Q: What does r²SCAN+U give for CsTlNpF6 (space group P312)?
A: The μ_Np is 2.58 Bohr magnetons.

Q: What does r²SCAN+rVV10 give for C17H12BrNO (space group P-1)?
A: The splitting of the top two valence bands is 0.04 eV.